Simulation summary

According to DFT (r2SCAN), an Ag2PbGeS4(100) slab in Ama2 has an ionization potential of 5.08 eV.